Simulation summary

HSE06 on r2SCAN geometries gives a Ga atom (neighbours O at 1.83, 1.86 and 1.88 Å; nearest metal Ga at 3.12 Å; 1.86 Å from the defect) with the most spin in its sphere at an O vacancy (charge +1; the missing O was bonded to 3 Ga; nearest metals Ga at 1.9 Å, Ga at 2.1 Å, Ga at 2.4 Å, Ga at 2.8 Å and Zn at 3.1 Å) in Ga-Zn-O in the amorphous phase (Ga:Zn at. ratio 2:1) (remark: not checked against measurements; a learned potential made the glass; this method's Ga and In couplings were 30 to 70% too small in two measured radicals; the isotropic part lacks core polarization; this form is never the stable one in HSE06) an isotropic ⁶⁹Ga hyperfine coupling of 1864 MHz, a principal ⁶⁹Ga hyperfine value (smallest in size) of 1799 MHz, a principal ⁶⁹Ga hyperfine value (middle in size) of 1799 MHz and a principal ⁶⁹Ga hyperfine value (largest in size) of 1993 MHz.
LAK on r2SCAN geometries predicts that a Ga atom (neighbours O at 1.85, 1.86 and 1.87 Å; nearest metal Zn at 2.90 Å; 1.76 Å from the defect) with the most spin in its sphere at an O vacancy holding one H (charge 0; as H on metal; the missing O was bonded to 1 Ga and 2 Zn; nearest metals Ga at 1.8 Å, Zn at 1.9 Å, Zn at 2.1 Å, Zn at 3.2 Å and Zn at 3.2 Å) in amorphous InGaZnO_x (In/Ga/Zn molar ratio 1/1/4) (remark: not checked against measurements; a learned potential made the glass; the isotropic part lacks core polarization; this form is never the stable one in HSE06) has an isotropic ⁶⁹Ga hyperfine coupling of 2006 MHz, a principal ⁶⁹Ga hyperfine value (smallest in size) of 1929 MHz, a principal ⁶⁹Ga hyperfine value (middle in size) of 1931 MHz and a principal ⁶⁹Ga hyperfine value (largest in size) of 2159 MHz.
r²SCAN gives a Ga atom (neighbours O at 1.83, 1.85 and 1.90 Å; nearest metal Ga at 3.15 Å; 1.72 Å from the defect) at an O vacancy (charge +1; the missing O was bonded to 3 Ga; nearest metals Ga at 1.7 Å, Ga at 1.8 Å, Ga at 2.3 Å, Ga at 2.7 Å and Ga at 3.4 Å) in In-Ga-O in the amorphous phase (In:Ga at. ratio 1:5) (remark: not checked against measurements; a learned potential made the glass; the structure isn't a minimum in HSE06; this method's Ga and In couplings were 30 to 70% too small in two measured radicals; the isotropic part lacks core polarization; this form is never the stable one in HSE06) an isotropic ⁶⁹Ga hyperfine coupling of 759 MHz, a principal ⁶⁹Ga hyperfine value (smallest in size) of 718 MHz, a principal ⁶⁹Ga hyperfine value (middle in size) of 721 MHz and a principal ⁶⁹Ga hyperfine value (largest in size) of 839 MHz.
r²SCAN predicts that a Ga atom (neighbours O at 1.85, 1.89 and 1.89 Å; nearest metal Ga at 2.96 Å; 1.71 Å from the defect) with the most spin in its sphere at an O vacancy (charge +1; the missing O was bonded to 1 In and 2 Ga; nearest metals Ga at 1.7 Å, In at 2.2 Å, Ga at 2.7 Å, In at 3.4 Å and Ga at 3.4 Å) in amorphous InGaZnO_x (In/Ga/Zn molar ratio 1/4/1) (remark: not checked against measurements; a learned potential made the glass; this method's Ga and In couplings were 30 to 70% too small in two measured radicals; the isotropic part lacks core polarization; this form is never the stable one in HSE06) has an isotropic ⁶⁹Ga hyperfine coupling of 2407 MHz, a principal ⁶⁹Ga hyperfine value (smallest in size) of 2346 MHz, a principal ⁶⁹Ga hyperfine value (middle in size) of 2351 MHz and a principal ⁶⁹Ga hyperfine value (largest in size) of 2524 MHz.
HSE06 on r2SCAN geometries gives a Ga atom (neighbours O at 1.86, 1.86 and 1.87 Å; H at 1.60 Å; nearest metal Zn at 2.84 Å; 1.6 Å from the defect) at an O vacancy holding two H (charge +1; as one H on metal and a hydroxyl; the missing O was bonded to 2 Ga and 2 Zn; nearest metals Zn at 1.7 Å, Ga at 1.9 Å, Ga at 2.3 Å, Zn at 2.5 Å and Ga at 3.4 Å) in amorphous In-Ga-Zn oxide (In:Ga:Zn = 1:3:2) (remark: not checked against measurements; a learned potential made the glass; it may ionize in a larger cell; this method's Ga and In couplings were 30 to 70% too small in two measured radicals; the isotropic part lacks core polarization; this form is never the stable one in HSE06) an isotropic ⁶⁹Ga hyperfine coupling of 488 MHz, a principal ⁶⁹Ga hyperfine value (smallest in size) of 470 MHz, a principal ⁶⁹Ga hyperfine value (middle in size) of 472 MHz and a principal ⁶⁹Ga hyperfine value (largest in size) of 522 MHz.
LAK on r2SCAN geometries gives a Ga atom (neighbours O at 1.87, 1.88, 1.98, 1.99 and 2.01 Å; nearest metal Ga at 2.71 Å; 4.67 Å from the defect) at an O vacancy holding one H (charge 0; as H on metal; the missing O was bonded to 3 Ga and 1 Zn; nearest metals Ga at 1.6 Å, Ga at 1.9 Å, Ga at 2.3 Å, Zn at 2.7 Å and Ga at 3.4 Å) in Ga-Zn-O in the amorphous phase (Ga:Zn at. ratio 5:1) (remark: not checked against measurements; a learned potential made the glass; the isotropic part lacks core polarization; this form is never the stable one in HSE06) an isotropic ⁶⁹Ga hyperfine coupling of 26.3 MHz, a principal ⁶⁹Ga hyperfine value (smallest in size) of 25.3 MHz, a principal ⁶⁹Ga hyperfine value (middle in size) of 25.4 MHz and a principal ⁶⁹Ga hyperfine value (largest in size) of 28.3 MHz.
r²SCAN gives a Ga atom (neighbours O at 1.81, 1.84 and 1.92 Å; nearest metal In at 2.99 Å; 1.82 Å from the defect) with the most spin in its sphere at an O vacancy (charge +1; the missing O was bonded to 2 Ga and 1 Zn; nearest metals Ga at 1.8 Å, Ga at 1.8 Å, Zn at 2.2 Å, Ga at 3.2 Å and In at 3.4 Å) in amorphous InGaZnO4 of low density (5.24 g/cm³) (remark: not checked against measurements; a learned potential made the glass; this method's Ga and In couplings were 30 to 70% too small in two measured radicals; the isotropic part lacks core polarization; this form is never the stable one in HSE06) an isotropic ⁶⁹Ga hyperfine coupling of 1230 MHz, a principal ⁶⁹Ga hyperfine value (smallest in size) of 1175 MHz, a principal ⁶⁹Ga hyperfine value (middle in size) of 1181 MHz and a principal ⁶⁹Ga hyperfine value (largest in size) of 1336 MHz.
LAK on r2SCAN geometries predicts that a Ga atom (neighbours O at 1.88, 1.88, 1.91, 2.02 and 2.12 Å; nearest metal Ga at 2.98 Å; 2.51 Å from the defect) at interstitial H (charge 0; as H on metal; nearest metals Ga at 1.8 Å, Ga at 2.5 Å, Ga at 2.5 Å, Ga at 2.8 Å and Ga at 3.0 Å) in amorphous Ga₂O₃ (a-Ga₂O₃) (remark: a learned potential made the glass; the isotropic part lacks core polarization; this form is never the stable one in HSE06) has an isotropic ⁶⁹Ga hyperfine coupling of -36.4 MHz, a principal ⁶⁹Ga hyperfine value (smallest in size) of -35.1 MHz, a principal ⁶⁹Ga hyperfine value (middle in size) of -36.5 MHz and a principal ⁶⁹Ga hyperfine value (largest in size) of -37.6 MHz.
HSE06 on r2SCAN geometries gives the metal with the most spin at an O vacancy (charge +1) in amorphous In-Ga-Zn oxide (In:Ga:Zn = 3:2:1) (remark: not checked against measurements; a learned potential made the glass; this method's Ga and In couplings were 30 to 70% too small in two measured radicals; the isotropic part lacks core polarization; such forms are almost never the stable ones; some sites may ionize in a larger cell) an isotropic ⁶⁹Ga hyperfine coupling (mean over 9 sites where that is Ga) of 1733 MHz, an isotropic ⁶⁹Ga hyperfine coupling (lowest of 9 sites where that is Ga) of 770 MHz, an isotropic ⁶⁹Ga hyperfine coupling (highest of 9 sites where that is Ga) of 3248 MHz and a scatter (1σ) of the isotropic ⁶⁹Ga hyperfine coupling (over 9 sites where that is Ga) of 801 MHz.
LAK on r2SCAN geometries gives a Ga atom (neighbours O at 1.93, 1.94, 1.99 and 2.09 Å; nearest metal Zn at 2.90 Å; 1.97 Å from the defect) with the most spin in its sphere at an O vacancy (charge +1; the missing O was bonded to 1 In, 1 Ga and 1 Zn; nearest metals Ga at 2.0 Å, Zn at 2.0 Å, In at 2.9 Å, Ga at 3.1 Å and Ga at 3.2 Å) in amorphous In-Ga-Zn oxide (In:Ga:Zn = 1:2:1) (remark: not checked against measurements; a learned potential made the glass; the isotropic part lacks core polarization; this form is never the stable one in HSE06) an isotropic ⁶⁹Ga hyperfine coupling of 1809 MHz, a principal ⁶⁹Ga hyperfine value (smallest in size) of 1740 MHz, a principal ⁶⁹Ga hyperfine value (middle in size) of 1741 MHz and a principal ⁶⁹Ga hyperfine value (largest in size) of 1945 MHz.
LAK on r2SCAN geometries gives a Ga atom (neighbours O at 1.87, 1.89, 1.91, 1.96 and 2.14 Å; nearest metal Zn at 2.78 Å; 4.55 Å from the defect) at an O vacancy (charge +1; the missing O was bonded to 1 Ga and 3 Zn; nearest metals Ga at 1.9 Å, Zn at 2.5 Å, Zn at 2.6 Å, Zn at 2.7 Å and Ga at 3.6 Å) in amorphous Ga-Zn oxide (Ga:Zn = 1:1) (remark: not checked against measurements; a learned potential made the glass; the isotropic part lacks core polarization; this form is never the stable one in HSE06) an isotropic ⁶⁹Ga hyperfine coupling of 70.9 MHz, a principal ⁶⁹Ga hyperfine value (smallest in size) of 67.0 MHz, a principal ⁶⁹Ga hyperfine value (middle in size) of 67.5 MHz and a principal ⁶⁹Ga hyperfine value (largest in size) of 78.2 MHz.